DFT results

Within rev-vdW-DF2, the band of the Si-N stretch of NH bonded to Ru and Si (one mode per cell) at the reacting site after the step N-H* + Ru(EtCp)(dmpd) → N-Ru(EtCp)* + Hdmpd (dmpd = 2,4-dimethylpentadienyl) on β-Si3N4(0001) with 6.0 NH2/nm² and 6.0 NH/nm² (1.5 nm² cell) (remark: not checked against measurements; the product may have lower forms) is found to have an infrared band strength per cell for out-of-plane polarisation of 43 km/mol.
Within DFT (PBEsol), the band of the Al-O stretch of O bonded to Al, Ga and In (mixed with the Ga-O stretch of O bonded to Al, Ga and In; the higher in wavenumber of 2 such; one mode per cell) at the reacting site after the step O-H* + O-AlMe2* → (O)2AlMe* + CH4 (earlier: AlMe3 monomer binds at O-H and loses Me as CH4) on amorphous InGaZnO4 surface carrying 6.9 × 10¹⁴ OH/cm² (1.2 nm² cell) (remark: not checked against measurements; one small patch, and a learned potential made the glass; another conformer than in r2SCAN+rVV10; the product may have lower forms) is found to have an infrared band strength per cell for out-of-plane polarisation of 44 km/mol.
The band of the antisymmetric C-H stretch of CH3 bonded to N (the lower in wavenumber of 2 such; 5 modes per cell) at the reacting site after the step O-SiMe3* + ZrCp(NMe2)3 → O-Zr(C5H5)(NMe2)2* + SiMe3(NMe2) (earlier: SiMe3(NMe2) binds at O-H and loses NMe2 as HNMe2) on hydroxylated α-cristobalite SiO2(101) (single silanols, 4.9 OH/nm²) (1.6 nm² cell) was studied in rev-vdW-DF2 (remark: not checked against measurements; the product may have lower forms), where its infrared band strength per cell for out-of-plane polarisation equals 43 km/mol.
The band of the antisymmetric C-H stretch of CH3 bonded to Al and Ru (one mode per cell) at the reacting site after the step AlMe3 → AlMe2* + Me* on bare Ru(0001) surface (1.0 nm² cell) was studied in r2SCAN+rVV10 (remark: not checked against measurements; the product may have lower forms), where its infrared band strength per cell for out-of-plane polarisation equals 0.3 km/mol.